Relaxed structures from a DFT study of these cases:
- tricarbonyl(trimethylenemethane)ruthenium adsorbed on a full inhibitor layer of diethyl disulfide (bound by Et2S2 → 2 C2H5S*; 2.5 per nm²) on bare Ru(0001)
- the reaction Ru(tmm)(CO)3 → Ru(tmm)(CO)2* + CO* (Ru(tmm)(CO)3 = tricarbonyl(trimethylenemethane)ruthenium) at a full inhibitor layer of diethyl disulfide (bound by Et2S2 → 2 C2H5S*; 2.5 per nm²) on bare Ru(0001)
- the reaction Ru(tmm)(CO)3 → C7H5O3Ru* + H* (by C-H scission; Ru(tmm)(CO)3 = tricarbonyl(trimethylenemethane)ruthenium) at a full inhibitor layer of diethyl disulfide (bound by Et2S2 → 2 C2H5S*; 2.5 per nm²) on bare Ru(0001)
- the reaction [C2H5S]* + Ru(tmm)(CO)3 → [C2H5S]Ru(tmm)(CO)2* + CO (Ru(tmm)(CO)3 = tricarbonyl(trimethylenemethane)ruthenium) at a full inhibitor layer of diethyl disulfide (bound by Et2S2 → 2 C2H5S*; 2.5 per nm²) on bare Ru(0001)
- tricarbonyl(trimethylenemethane)ruthenium adsorbed on a full inhibitor layer of diethyl disulfide (bound by Et2S2 → 2 C2H5S*; 2.5 per nm²), less one molecule per cell, on bare Ru(0001)
- the reaction Ru(tmm)(CO)3 → Ru(tmm)(CO)2* + CO* (Ru(tmm)(CO)3 = tricarbonyl(trimethylenemethane)ruthenium) at a full inhibitor layer of diethyl disulfide (bound by Et2S2 → 2 C2H5S*; 2.5 per nm²), less one molecule per cell, on bare Ru(0001)

They can include metastable forms and reference structures, such as a clean host or a free molecule. Learned potentials proposed many of the starting structures, and made any amorphous part.

A slab (C23H46O3Ru101S8), relaxed in r2SCAN+rVV10 with the first 50 atoms held:
181
Lattice="13.485 0 0 -6.7425 11.6784 0 0 0 30" pbc="T T F"
Ru 0 1.557 6
Ru 2.697 1.557 6
Ru 5.394 1.557 6
Ru 8.091 1.557 6
Ru 10.788 1.557 6
Ru -1.349 3.893 6
Ru 1.348 3.893 6
Ru 4.045 3.893 6
Ru 6.742 3.893 6
Ru 9.439 3.893 6
Ru -2.697 6.229 6
Ru 0 6.229 6
Ru 2.697 6.229 6
Ru 5.394 6.229 6
Ru 8.091 6.229 6
Ru -4.046 8.564 6
Ru -1.349 8.564 6
Ru 1.348 8.564 6
Ru 4.045 8.564 6
Ru 6.742 8.564 6
Ru -5.394 10.9 6
Ru -2.697 10.9 6
Ru 0 10.9 6
Ru 2.697 10.9 6
Ru 5.394 10.9 6
Ru 1.348 0.779 8.126
Ru 4.045 0.779 8.126
Ru 6.742 0.779 8.126
Ru 9.439 0.779 8.126
Ru 12.136 0.779 8.126
Ru 0 3.114 8.126
Ru 2.697 3.114 8.126
Ru 5.394 3.114 8.126
Ru 8.091 3.114 8.126
Ru 10.788 3.114 8.126
Ru -1.349 5.45 8.126
Ru 1.348 5.45 8.126
Ru 4.045 5.45 8.126
Ru 6.742 5.45 8.126
Ru 9.439 5.45 8.126
Ru -2.697 7.786 8.126
Ru 0 7.786 8.126
Ru 2.697 7.786 8.126
Ru 5.394 7.786 8.126
Ru 8.091 7.786 8.126
Ru -4.046 10.121 8.126
Ru -1.349 10.121 8.126
Ru 1.348 10.121 8.126
Ru 4.045 10.121 8.126
Ru 6.742 10.121 8.126
Ru 2.7 1.555 10.229
Ru 5.393 1.559 10.248
Ru 10.795 1.557 10.23
Ru 1.352 3.88 10.239
Ru 6.744 3.894 10.23
Ru -2.693 6.233 10.231
Ru -0.003 6.218 10.246
Ru -4.042 8.559 10.241
Ru -1.355 8.573 10.245
Ru 4.042 8.56 10.237
Ru 6.737 8.559 10.25
Ru -5.393 10.906 10.247
Ru 0 10.894 10.232
Ru 5.393 10.905 10.238
Ru -0.004 1.551 10.255
Ru 8.092 1.559 10.256
Ru -1.344 3.894 10.25
Ru 4.04 3.892 10.253
Ru 9.441 3.894 10.253
Ru 2.697 6.244 10.261
Ru 5.389 6.232 10.256
Ru 8.087 6.223 10.252
Ru 1.375 8.554 10.268
Ru -2.689 10.901 10.251
Ru 2.696 10.893 10.253
Ru 1.324 0.787 12.322
Ru 4.034 0.792 12.305
Ru 6.74 0.764 12.313
Ru 9.443 0.78 12.314
Ru 12.164 0.762 12.329
Ru 0.004 3.145 12.273
Ru 2.705 3.15 12.333
Ru 5.388 3.119 12.315
Ru 8.093 3.116 12.319
Ru 10.8 3.108 12.307
Ru -1.344 5.416 12.333
Ru 1.339 5.438 12.31
Ru 4.04 5.426 12.289
Ru 6.738 5.462 12.324
Ru 9.448 5.457 12.314
Ru 5.426 7.747 12.334
Ru -2.681 7.786 12.301
Ru -0.009 7.774 12.296
Ru 8.059 7.782 12.316
Ru -4.032 10.103 12.313
Ru -1.372 10.111 12.327
Ru 1.347 10.142 12.314
Ru 4.048 10.133 12.303
Ru 6.786 10.137 12.307
Ru 2.705 7.752 12.583
S 2.692 1.545 14.016
S 10.823 1.583 14.017
S 6.731 3.91 14.016
S -2.699 6.292 14.046
S 4.218 8.696 14.033
S 0.004 10.885 14.021
S 1.173 6.859 14.084
S -5.386 9.344 14.072
H 1.258 4.124 15.171
H 5.913 10.888 15.339
H -1.259 3.756 15.444
H -2.442 8.977 15.37
H -0.28 2.293 15.529
H 5.135 1.583 15.558
H 2.812 4.797 15.609
H 7.711 6.153 15.566
H -0.965 8.078 15.645
H 0.644 0.087 15.657
H 2.315 11.444 15.733
C 3.021 1.287 15.818
C 11.097 1.957 15.805
C 6.706 4.278 15.825
C 1.144 6.169 15.809
C -2.768 6.893 15.805
C 7.585 9.624 15.831
H 3.034 0.2 15.938
H 7.956 1.126 15.881
C 1.754 4.789 15.88
H 8.788 4.811 15.929
C 3.895 8.659 15.853
C 0.245 10.88 15.851
C -1.144 2.802 15.967
H 5.717 4.696 16.021
H 3.906 6.508 16.013
H -3.83 7.031 16.013
C -1.998 8.183 15.978
H 2.818 8.795 15.961
C 6.798 10.908 15.979
H 10.192 2.47 16.141
H 4.264 3.014 16.1
H 0.079 6.147 16.051
H 6.995 8.744 16.097
H 0.428 9.838 16.122
C 8.142 0.105 16.222
C 4.329 1.932 16.209
C 7.814 5.243 16.166
H 11.172 0.994 16.315
H 6.799 3.322 16.345
H 5.474 7.251 16.282
H 4.401 9.536 16.262
H -0.704 11.197 16.289
H 2.17 1.702 16.364
H -2.39 6.079 16.429
H -4.98 9.62 16.42
H 1.635 6.897 16.458
C 4.403 7.37 16.46
H 1.65 4.378 16.89
H -0.943 2.995 17.025
H -2.002 8.486 17.032
H 6.496 11.055 17.023
H 7.789 5.503 17.229
H 8.296 0.108 17.305
H 4.579 1.705 17.251
H 4.23 7.357 17.54
O 1.863 8.995 18.484
O -0.786 5.263 18.616
O 3.859 4.735 18.652
C 1.804 7.993 19.035
C 3.027 5.36 19.125
C 0.157 5.673 19.119
Ru 1.68 6.372 20.04
C 1.564 5.048 21.846
C 2.965 7.011 21.763
C 0.563 7.242 21.776
H 3.096 8.083 21.835
H 0.639 8.32 21.849
H 3.858 6.413 21.887
H -0.427 6.825 21.912
H 2.426 4.405 21.973
H 0.597 4.581 21.984
C 1.701 6.445 22.118

A slab (C23H46O3Ru101S8), relaxed in r2SCAN+rVV10 with the first 50 atoms held:
181
Lattice="13.485 0 0 -6.7425 11.6784 0 0 0 30" pbc="T T F"
Ru 0 1.557 6
Ru 2.697 1.557 6
Ru 5.394 1.557 6
Ru 8.091 1.557 6
Ru 10.788 1.557 6
Ru -1.349 3.893 6
Ru 1.348 3.893 6
Ru 4.045 3.893 6
Ru 6.742 3.893 6
Ru 9.439 3.893 6
Ru -2.697 6.229 6
Ru 0 6.229 6
Ru 2.697 6.229 6
Ru 5.394 6.229 6
Ru 8.091 6.229 6
Ru -4.046 8.564 6
Ru -1.349 8.564 6
Ru 1.348 8.564 6
Ru 4.045 8.564 6
Ru 6.742 8.564 6
Ru -5.394 10.9 6
Ru -2.697 10.9 6
Ru 0 10.9 6
Ru 2.697 10.9 6
Ru 5.394 10.9 6
Ru 1.348 0.779 8.126
Ru 4.045 0.779 8.126
Ru 6.742 0.779 8.126
Ru 9.439 0.779 8.126
Ru 12.136 0.779 8.126
Ru 0 3.114 8.126
Ru 2.697 3.114 8.126
Ru 5.394 3.114 8.126
Ru 8.091 3.114 8.126
Ru 10.788 3.114 8.126
Ru -1.349 5.45 8.126
Ru 1.348 5.45 8.126
Ru 4.045 5.45 8.126
Ru 6.742 5.45 8.126
Ru 9.439 5.45 8.126
Ru -2.697 7.786 8.126
Ru 0 7.786 8.126
Ru 2.697 7.786 8.126
Ru 5.394 7.786 8.126
Ru 8.091 7.786 8.126
Ru -4.046 10.121 8.126
Ru -1.349 10.121 8.126
Ru 1.348 10.121 8.126
Ru 4.045 10.121 8.126
Ru 6.742 10.121 8.126
Ru 2.697 1.559 10.229
Ru 10.795 1.557 10.229
Ru -1.35 3.891 10.249
Ru 1.354 3.895 10.248
Ru 4.038 3.893 10.246
Ru 6.745 3.892 10.229
Ru 9.444 3.891 10.247
Ru -2.695 6.232 10.226
Ru -0.004 6.224 10.249
Ru 5.395 6.226 10.248
Ru -4.04 8.559 10.242
Ru -1.355 8.569 10.246
Ru 4.046 8.558 10.23
Ru 6.741 8.56 10.24
Ru 0.002 10.891 10.232
Ru 5.392 10.901 10.245
Ru 0.006 1.553 10.261
Ru 5.388 1.559 10.255
Ru 8.095 1.559 10.252
Ru 8.087 6.219 10.254
Ru 2.7 6.252 10.267
Ru 1.368 8.547 10.268
Ru -5.39 10.907 10.253
Ru -2.689 10.898 10.252
Ru 2.699 10.884 10.26
Ru 1.319 0.788 12.331
Ru 4.034 0.79 12.315
Ru 6.743 0.77 12.311
Ru 9.443 0.779 12.314
Ru 12.162 0.761 12.323
Ru 0.006 3.149 12.275
Ru 5.383 3.116 12.312
Ru 8.088 3.117 12.313
Ru 10.795 3.107 12.311
Ru 2.701 3.167 12.336
Ru -1.322 5.416 12.327
Ru 1.358 5.414 12.28
Ru 4.022 5.43 12.284
Ru 6.739 5.468 12.33
Ru 9.452 5.45 12.311
Ru -2.677 7.781 12.305
Ru 0.018 7.756 12.306
Ru 5.415 7.751 12.31
Ru 8.062 7.78 12.312
Ru -4.028 10.094 12.314
Ru -1.369 10.107 12.328
Ru 1.341 10.14 12.312
Ru 4.046 10.127 12.317
Ru 6.781 10.135 12.311
Ru 2.657 7.725 12.585
S 2.704 1.628 14.02
S 10.837 1.572 14.016
S 6.726 3.872 14.008
S -2.703 6.275 14.032
S 4.232 8.599 14.022
S 0.001 10.899 14.023
S -5.383 9.335 14.059
S 1.113 7.545 14.363
H 1.669 5.211 14.87
H -0.057 5.546 15.003
C 0.934 5.925 15.262
H -0.227 2.336 15.441
H 3.934 6.032 15.446
H -2.573 8.916 15.382
H -1.301 3.728 15.54
H 5.614 6.541 15.525
H 6.063 10.854 15.545
H 2.478 11.134 15.645
H 5.022 1.161 15.679
H 0.845 0.011 15.771
H 8.262 0.917 15.808
C 11.193 1.838 15.81
C 3.071 2.024 15.798
H 3.399 3.065 15.789
C 6.803 3.768 15.848
C -2.855 6.821 15.801
H -1.094 8.074 15.802
C 4.206 8.142 15.81
C 0.366 10.771 15.824
H 8.887 4.307 15.889
C 7.739 9.542 15.861
C -1.093 2.746 15.97
C 4.628 6.697 15.97
H -3.93 6.892 15.969
C -2.157 8.143 16.034
H 0.494 9.703 16.005
H 6.917 2.706 16.074
H 7.784 5.657 16.123
H 7.156 8.661 16.141
C 6.998 10.837 16.113
H 11.358 0.845 16.232
H 10.284 2.263 16.242
H 5.832 4.107 16.217
H 3.187 8.34 16.157
C 1.61 11.563 16.154
H 3.795 0.046 16.28
C 4.136 1.084 16.314
H 2.126 1.949 16.343
H 4.899 8.833 16.296
C 7.95 4.606 16.365
H -2.452 6.012 16.416
H -4.781 9.501 16.372
H -0.519 11.123 16.355
C 1.082 6.121 16.761
H -0.839 2.866 17.029
H 4.661 6.411 17.027
H 2.076 6.486 17.028
H 0.35 6.836 17.14
H -2.265 8.447 17.081
H 6.779 10.954 17.179
H 1.789 11.566 17.234
H 4.41 1.331 17.344
H 0.926 5.168 17.276
H 8.05 4.506 17.449
H 3.904 10.399 17.65
H 11.164 0.176 18.642
H 4.061 8.135 18.612
C 4.194 10.795 18.614
O 0.484 9.151 18.676
C 1.379 9.52 19.286
C 4.353 8.58 19.555
C 4.828 9.929 19.559
H 4.706 7.899 20.319
Ru 2.891 10.108 20.3
C 8.935 0.152 20.748
C 5.03 10.498 20.855
H 5.278 11.55 20.93
O 8.555 1.202 20.999
H 5.395 9.864 21.653
C 2.4 9.218 21.92
O 2.153 8.677 22.897

A slab (C16H40Ru100S8), relaxed in r2SCAN+rVV10 with the first 50 atoms held:
164
Lattice="13.485 0 0 -6.7425 11.6784 0 0 0 25" pbc="T T F"
Ru 0 1.557 6
Ru 2.697 1.557 6
Ru 5.394 1.557 6
Ru 8.091 1.557 6
Ru 10.788 1.557 6
Ru -1.349 3.893 6
Ru 1.348 3.893 6
Ru 4.045 3.893 6
Ru 6.742 3.893 6
Ru 9.439 3.893 6
Ru -2.697 6.229 6
Ru 0 6.229 6
Ru 2.697 6.229 6
Ru 5.394 6.229 6
Ru 8.091 6.229 6
Ru -4.046 8.564 6
Ru -1.349 8.564 6
Ru 1.348 8.564 6
Ru 4.045 8.564 6
Ru 6.742 8.564 6
Ru -5.394 10.9 6
Ru -2.697 10.9 6
Ru 0 10.9 6
Ru 2.697 10.9 6
Ru 5.394 10.9 6
Ru 1.348 0.779 8.126
Ru 4.045 0.779 8.126
Ru 6.742 0.779 8.126
Ru 9.439 0.779 8.126
Ru 12.136 0.779 8.126
Ru 0 3.114 8.126
Ru 2.697 3.114 8.126
Ru 5.394 3.114 8.126
Ru 8.091 3.114 8.126
Ru 10.788 3.114 8.126
Ru -1.349 5.45 8.126
Ru 1.348 5.45 8.126
Ru 4.045 5.45 8.126
Ru 6.742 5.45 8.126
Ru 9.439 5.45 8.126
Ru -2.697 7.786 8.126
Ru 0 7.786 8.126
Ru 2.697 7.786 8.126
Ru 5.394 7.786 8.126
Ru 8.091 7.786 8.126
Ru -4.046 10.121 8.126
Ru -1.349 10.121 8.126
Ru 1.348 10.121 8.126
Ru 4.045 10.121 8.126
Ru 6.742 10.121 8.126
Ru 2.697 1.559 10.229
Ru 10.796 1.556 10.23
Ru -1.349 3.892 10.249
Ru 1.354 3.895 10.248
Ru 4.039 3.892 10.246
Ru 6.745 3.892 10.229
Ru 9.444 3.892 10.247
Ru -2.696 6.231 10.226
Ru -0.004 6.223 10.248
Ru 5.395 6.227 10.249
Ru -4.04 8.558 10.242
Ru -1.355 8.571 10.247
Ru 4.046 8.557 10.23
Ru 6.74 8.559 10.241
Ru 0.002 10.89 10.234
Ru 5.393 10.901 10.244
Ru 0.006 1.552 10.261
Ru 5.388 1.559 10.255
Ru 8.095 1.558 10.254
Ru 8.087 6.22 10.255
Ru 2.699 6.252 10.266
Ru 1.369 8.548 10.268
Ru -5.39 10.908 10.252
Ru -2.687 10.898 10.253
Ru 2.699 10.884 10.259
Ru 1.321 0.788 12.331
Ru 4.035 0.79 12.315
Ru 6.743 0.768 12.314
Ru 9.445 0.778 12.314
Ru 12.161 0.761 12.324
Ru 0.007 3.149 12.275
Ru 5.384 3.117 12.313
Ru 8.088 3.118 12.313
Ru 10.796 3.105 12.311
Ru 2.702 3.168 12.337
Ru -1.323 5.417 12.326
Ru 1.359 5.414 12.279
Ru 4.022 5.431 12.283
Ru 6.738 5.469 12.33
Ru 9.454 5.451 12.312
Ru -2.678 7.78 12.305
Ru 0.017 7.755 12.305
Ru 5.415 7.751 12.314
Ru 8.06 7.781 12.314
Ru -4.027 10.096 12.313
Ru -1.364 10.11 12.332
Ru 1.34 10.141 12.312
Ru 4.047 10.128 12.317
Ru 6.783 10.134 12.311
Ru 2.658 7.725 12.586
S 2.707 1.627 14.018
S 10.837 1.575 14.02
S 6.726 3.876 14.006
S -2.707 6.275 14.033
S 4.227 8.61 14.021
S 0.014 10.898 14.035
S -5.38 9.339 14.061
S 1.112 7.529 14.358
H 1.686 5.201 14.873
H -0.046 5.521 14.99
C 0.94 5.909 15.256
H -0.226 2.335 15.445
H -2.592 8.931 15.36
H -1.282 3.742 15.503
H 3.985 6.092 15.537
H 6.049 10.885 15.492
H 5.643 6.661 15.641
H 2.52 11.009 15.6
H 0.829 0.035 15.748
H 5.032 1.12 15.673
C 11.183 1.874 15.811
C 3.088 1.998 15.798
H 3.433 3.033 15.8
C 6.807 3.768 15.844
C -2.881 6.84 15.794
H -1.117 8.085 15.785
C 4.169 8.222 15.825
C 0.398 10.728 15.834
H 8.378 0.817 15.913
H 8.89 4.315 15.878
H -3.959 6.919 15.946
C 7.711 9.566 15.854
C -1.09 2.768 15.958
C -2.179 8.161 16.018
H 0.466 9.651 15.996
H 6.925 2.705 16.066
H 7.783 5.66 16.122
C 4.64 6.801 16.052
H 3.134 8.39 16.134
H 7.118 8.69 16.129
C 6.97 10.866 16.081
H 3.79 0.001 16.228
H 10.279 2.328 16.221
H 5.837 4.105 16.217
C 1.69 11.436 16.171
H 11.324 0.891 16.264
C 4.14 1.034 16.297
H 2.144 1.932 16.345
H 4.813 8.961 16.307
C 7.954 4.609 16.359
H -2.49 6.036 16.423
H -4.819 9.525 16.383
H -0.46 11.123 16.379
C 1.077 6.11 16.755
H -0.842 2.909 17.015
H 2.068 6.473 17.028
H 4.651 6.563 17.12
H 0.34 6.827 17.125
H -2.289 8.474 17.062
H 6.731 10.992 17.142
H 1.904 11.344 17.24
H 4.405 1.248 17.337
H 0.912 5.16 17.274
H 8.059 4.506 17.443

A slab (C16H40Ru100S8), relaxed in r2SCAN+rVV10 with the first 50 atoms held:
164
Lattice="13.485 0 0 -6.7425 11.6784 0 0 0 25" pbc="T T F"
Ru 0 1.557 6
Ru 2.697 1.557 6
Ru 5.394 1.557 6
Ru 8.091 1.557 6
Ru 10.788 1.557 6
Ru -1.349 3.893 6
Ru 1.348 3.893 6
Ru 4.045 3.893 6
Ru 6.742 3.893 6
Ru 9.439 3.893 6
Ru -2.697 6.229 6
Ru 0 6.229 6
Ru 2.697 6.229 6
Ru 5.394 6.229 6
Ru 8.091 6.229 6
Ru -4.046 8.564 6
Ru -1.349 8.564 6
Ru 1.348 8.564 6
Ru 4.045 8.564 6
Ru 6.742 8.564 6
Ru -5.394 10.9 6
Ru -2.697 10.9 6
Ru 0 10.9 6
Ru 2.697 10.9 6
Ru 5.394 10.9 6
Ru 1.348 0.779 8.126
Ru 4.045 0.779 8.126
Ru 6.742 0.779 8.126
Ru 9.439 0.779 8.126
Ru 12.136 0.779 8.126
Ru 0 3.114 8.126
Ru 2.697 3.114 8.126
Ru 5.394 3.114 8.126
Ru 8.091 3.114 8.126
Ru 10.788 3.114 8.126
Ru -1.349 5.45 8.126
Ru 1.348 5.45 8.126
Ru 4.045 5.45 8.126
Ru 6.742 5.45 8.126
Ru 9.439 5.45 8.126
Ru -2.697 7.786 8.126
Ru 0 7.786 8.126
Ru 2.697 7.786 8.126
Ru 5.394 7.786 8.126
Ru 8.091 7.786 8.126
Ru -4.046 10.121 8.126
Ru -1.349 10.121 8.126
Ru 1.348 10.121 8.126
Ru 4.045 10.121 8.126
Ru 6.742 10.121 8.126
Ru 2.698 1.556 10.232
Ru 5.389 1.555 10.246
Ru 8.077 1.56 10.242
Ru 10.797 1.552 10.242
Ru -1.336 3.894 10.235
Ru 1.354 3.882 10.244
Ru 4.042 3.886 10.246
Ru 6.737 3.899 10.237
Ru 9.435 3.897 10.245
Ru -2.692 6.223 10.234
Ru 8.086 6.224 10.249
Ru -4.04 8.566 10.249
Ru -1.358 8.568 10.25
Ru 4.049 8.566 10.217
Ru -5.393 10.892 10.248
Ru -0.004 10.895 10.235
Ru 5.385 10.908 10.231
Ru -0.009 1.552 10.251
Ru -0.005 6.217 10.253
Ru 5.394 6.231 10.26
Ru 2.698 6.25 10.286
Ru 1.372 8.553 10.286
Ru 6.736 8.562 10.25
Ru -2.7 10.9 10.264
Ru 2.694 10.883 10.257
Ru 1.317 0.795 12.302
Ru 4.035 0.791 12.322
Ru 6.719 0.778 12.308
Ru 9.47 0.763 12.301
Ru 12.162 0.765 12.29
Ru -0.03 3.121 12.277
Ru 5.425 3.137 12.32
Ru 8.123 3.094 12.314
Ru 10.808 3.073 12.312
Ru 2.69 3.15 12.327
Ru -1.356 5.409 12.332
Ru 1.348 5.42 12.335
Ru 4.052 5.411 12.287
Ru 9.418 5.449 12.316
Ru -2.694 7.794 12.317
Ru -0.019 7.779 12.309
Ru 5.451 7.763 12.323
Ru 8.062 7.77 12.267
Ru -4.062 10.073 12.342
Ru -1.377 10.11 12.327
Ru 1.343 10.143 12.325
Ru 6.778 10.138 12.33
Ru 4.068 10.159 12.308
Ru 6.731 5.431 12.353
Ru 2.681 7.776 12.571
S 2.594 1.605 14.025
S -2.719 6.242 14.021
S 4.252 8.703 14.008
S -0.052 10.923 14.023
S 9.478 2.387 14.074
S 1.215 6.88 14.079
S 6.118 4.216 14.291
S -5.424 10.009 14.311
H 4.137 5.628 14.66
H 8.577 7.697 14.91
H 6.864 8.059 15.077
H -0.04 0.988 15.347
H 0.197 2.733 15.293
C 4.699 4.902 15.267
C 7.867 8.439 15.283
H 3.146 11.017 15.448
H 4.037 4.057 15.469
H 9.115 4.16 15.592
H -0.94 7.829 15.708
H -2.476 8.669 15.651
H -2.441 11.197 15.708
H 5.141 1.067 15.76
C 1.979 1.596 15.774
C 0.483 1.819 15.824
C 9.465 3.139 15.761
H 1.581 4.54 15.796
C 4.248 9.2 15.788
C -0.299 11.033 15.847
C -2.648 6.533 15.854
C 1.642 6.68 15.869
H 2.727 6.742 15.922
H 2.141 9.637 15.873
H 5.217 9.693 15.905
H 10.505 3.157 16.093
C -1.945 7.843 16.131
C 3.093 10.128 16.082
C 5.14 0.051 16.164
H 2.253 0.614 16.164
H 0.044 5.276 16.237
H -3.679 6.525 16.21
H -0.275 10.004 16.214
H 0.569 11.569 16.231
H 7.548 2.327 16.297
H 2.544 2.366 16.304
H -2.129 5.67 16.276
H 5.861 6.4 16.3
C 1.125 5.35 16.366
H 1.207 7.531 16.397
H 4.238 8.29 16.391
C 5.226 5.544 16.536
C 8.561 2.371 16.7
H 8.928 1.354 16.85
C 8.072 8.732 16.759
H 0.151 1.904 16.865
H -4.411 9.12 16.952
H 5.827 4.829 17.104
H 7.355 9.479 17.11
H 3.11 10.432 17.134
H 4.988 0.098 17.246
H 4.409 5.882 17.181
H -1.881 8.03 17.208
H 1.359 5.22 17.426
H 7.934 7.825 17.356
H 8.524 2.866 17.675

A slab (C23H46O3Ru101S8), relaxed in r2SCAN+rVV10 with the first 50 atoms held:
181
Lattice="13.485 0 0 -6.7425 11.6784 0 0 0 30" pbc="T T F"
Ru 0 1.557 6
Ru 2.697 1.557 6
Ru 5.394 1.557 6
Ru 8.091 1.557 6
Ru 10.788 1.557 6
Ru -1.349 3.893 6
Ru 1.348 3.893 6
Ru 4.045 3.893 6
Ru 6.742 3.893 6
Ru 9.439 3.893 6
Ru -2.697 6.229 6
Ru 0 6.229 6
Ru 2.697 6.229 6
Ru 5.394 6.229 6
Ru 8.091 6.229 6
Ru -4.046 8.564 6
Ru -1.349 8.564 6
Ru 1.348 8.564 6
Ru 4.045 8.564 6
Ru 6.742 8.564 6
Ru -5.394 10.9 6
Ru -2.697 10.9 6
Ru 0 10.9 6
Ru 2.697 10.9 6
Ru 5.394 10.9 6
Ru 1.348 0.779 8.126
Ru 4.045 0.779 8.126
Ru 6.742 0.779 8.126
Ru 9.439 0.779 8.126
Ru 12.136 0.779 8.126
Ru 0 3.114 8.126
Ru 2.697 3.114 8.126
Ru 5.394 3.114 8.126
Ru 8.091 3.114 8.126
Ru 10.788 3.114 8.126
Ru -1.349 5.45 8.126
Ru 1.348 5.45 8.126
Ru 4.045 5.45 8.126
Ru 6.742 5.45 8.126
Ru 9.439 5.45 8.126
Ru -2.697 7.786 8.126
Ru 0 7.786 8.126
Ru 2.697 7.786 8.126
Ru 5.394 7.786 8.126
Ru 8.091 7.786 8.126
Ru -4.046 10.121 8.126
Ru -1.349 10.121 8.126
Ru 1.348 10.121 8.126
Ru 4.045 10.121 8.126
Ru 6.742 10.121 8.126
Ru 10.813 1.548 10.244
Ru -0.009 1.56 10.187
Ru 2.683 1.569 10.239
Ru 5.393 1.572 10.243
Ru 8.064 1.569 10.246
Ru 6.716 3.905 10.228
Ru 9.439 3.895 10.236
Ru -2.692 6.229 10.225
Ru -0.005 6.212 10.231
Ru 8.086 6.222 10.222
Ru -4.033 8.573 10.241
Ru -1.352 8.57 10.249
Ru 4.044 8.56 10.233
Ru 6.727 8.552 10.235
Ru -2.701 10.899 10.24
Ru -0.008 10.892 10.227
Ru 2.699 10.901 10.223
Ru -1.323 3.869 10.254
Ru 1.336 3.863 10.264
Ru 4.062 3.881 10.276
Ru 2.7 6.243 10.282
Ru 5.382 6.258 10.279
Ru 1.373 8.547 10.265
Ru -5.392 10.91 10.251
Ru 5.402 10.914 10.27
Ru 8.086 7.789 12.233
Ru 4.039 0.817 12.266
Ru 6.747 0.764 12.3
Ru 9.44 0.773 12.278
Ru 2.7 3.134 12.321
Ru 8.117 3.117 12.287
Ru 10.747 3.097 12.298
Ru -1.381 5.44 12.289
Ru 1.34 5.438 12.296
Ru 4.04 5.445 12.302
Ru 6.741 5.43 12.318
Ru 9.426 5.462 12.297
Ru -2.7 7.795 12.308
Ru -0.021 7.779 12.289
Ru -4.013 10.137 12.303
Ru -1.373 10.11 12.322
Ru 6.755 10.121 12.294
Ru 1.321 10.154 12.27
Ru 4.014 10.152 12.278
Ru 1.354 0.766 12.374
Ru 12.102 0.735 12.482
Ru 0.019 3.111 12.52
Ru 5.398 3.156 12.615
Ru 2.627 7.709 12.559
Ru 5.448 7.758 12.578
S -2.693 6.256 14.016
S 3.962 8.78 14.04
S 0.03 10.857 14.041
S 9.403 2.457 14.073
S 7.086 8.485 14.128
C 1.609 0.014 14.152
S 4.038 2.107 14.159
S 1.217 6.789 14.154
C -0.042 3.616 14.314
C 11.739 0.379 14.384
S 6.395 4.371 14.373
O -4.391 10.867 14.647
Ru 0.093 1.252 14.737
H 4.638 5.956 14.831
O 4.184 11.628 15.143
H -4.45 7.775 15.183
H 5.753 1.01 15.341
O -0.092 4.331 15.254
H 4.25 4.345 15.441
C 5.033 5.102 15.392
H 7.75 6.597 15.418
C 8.011 7.652 15.519
H 1.013 9.295 15.49
H 8.877 4.197 15.597
H -1.064 8.095 15.629
C 0.851 10.367 15.622
H 1.816 10.872 15.563
C 4.758 1.305 15.668
C 9.394 3.245 15.739
H 2.151 5.194 15.654
H 4.152 0.402 15.774
C 1.971 6.26 15.783
C -2.438 6.458 15.843
H 2.922 6.778 15.837
C 4.478 8.711 15.827
H 5.38 9.32 15.78
H -2.722 8.612 15.878
H 10.439 3.424 15.988
H 4.778 7.678 15.976
H -1.694 5.703 16.093
C -1.982 7.863 16.169
H -3.385 6.196 16.318
C 1.416 1.904 16.406
H 7.664 2.166 16.403
H 2.324 1.321 16.461
H 1.513 2.98 16.49
H -5.71 10.979 16.503
C -6.611 11.572 16.477
C -0.994 1.989 16.621
H 5.936 11.06 16.65
C 8.687 2.351 16.733
H -0.987 3.063 16.725
C 0.209 1.273 16.824
H 9.196 1.39 16.828
H 11.556 1.468 16.773
C 5.502 5.493 16.782
H 6.165 6.354 16.764
H -0.935 10.326 16.85
H 3.387 10.272 16.839
C 4.805 2.142 16.926
H 5.612 2.866 16.872
C 7.836 8.212 16.913
H 2.601 8.686 16.934
C 3.557 9.202 16.917
C 0.095 10.682 16.894
H 0.198 5.94 16.971
C 1.102 6.543 16.988
H -5.148 9.173 17.011
H 6.827 0.072 17.102
H 3.874 2.674 17.12
H 0.815 7.593 17.053
H -1.792 7.954 17.244
H 6.794 8.341 17.208
H 6.048 4.683 17.268
H 4.646 5.74 17.418
H 8.296 7.525 17.631
H 8.653 2.825 17.719
H 0.587 10.187 17.738
H 4.995 1.491 17.785
H 1.66 6.293 17.896
H 4.051 9.007 17.875
